Calculated properties

crystal  symmetry  functional  calculated bandgap [eV]  observed
Tl2PdBr4  P4/mmm, #123  HSE06  1.4  -
CsAsTeO6  Imma, #74  HSE06  2.0  -
MgCd3Se4  Pmn21  HSE06  2.1  -
Sr8Hg7ZnS16  P-1  HSEsol  3.2  -
Hg2ZnTe3  Cc  HSE06  0.6  -
Mg32SnC15  Im-3m, #229  r2SCANh  1.0  -
Mg27Se26S  Fm-3m, #225  r2SCANh  3.0  -
CdGaON  Pca21, #29  HSE06  1.7  -
YGa3S6  R-3, #148  r²SCAN  1.7  -
BiCoO(AsO4)  P-1  HSE06  3.9  -
Lu17Al6WO36  P1  r²SCAN  1.9  -
Ti16Fe15Ge  Fm-3m  r²SCAN  0.0  -
full-Heusler Co2ZrSn  -  r²SCAN  0.0  -
AcAlO3  Pm-3m, #221  HSE06  5.6  -
NaLi2Bi  Fm-3m, #225  HSE06  0.8  -
Fe2Co2Al7  C2/m  r²SCAN  0.0  -
CrSnS3  R-3  HSE06  0.9  -
defect chalcopyrite CdGa2S4  -  HSE06  3.3  band gap 3.44 eV (defect chalcopyrite, 298 K)
AlAsTe  Pnma, #62  HSE06  1.1  -
Ba3SrMg2Si4O14  Cm, #8  HSE06  6.3  -
YTa3N6  P21/m  r2SCANh  1.4  -
RbV3O8  P21/m, #11  DD-RSH-CAM with spin-orbit coupling  5.1  -
Rb2Hf3Te6  C2/m, #12  r2SCAN+rVV10  0.0  -
Ba2LaRuO6  C2/m, #12  r²SCAN  1.2  -
IrHgIn3  Pm-3m, #221  r²SCAN  0.0  -
Bi(N3)3  R-3, #148  G0W0 with spin-orbit coupling  3.6  -
AgZnInTe3  C2221, #20  HSE06  1.3  -
BaTi6O13  P-1, #2  HSE06  4.3  -
Si  -  GW (G0W0@r2SCAN)  1.3  band gap 1.09 eV (300 K, thermal gap)
ordered Mg0.25Zn0.75Se  I-42m, #121  r2SCAN+rVV10  2.2  -
Al2SiTe  C2/m, #12  HSE06  0.5  -
InSnCl3  R-3, #148  DD-r2SCANH with spin-orbit coupling  4.0  -